## IrOs3Hf4 (space group Im-3m), (211)-oriented surface
r2SCAN meta-GGA results
surface energy γ: 2.6 J m⁻²

## AgMg8Li3 (space group C2/m), (11-1)-oriented surface
r2SCAN meta-GGA results
surface energy γ: 0.8 J m⁻²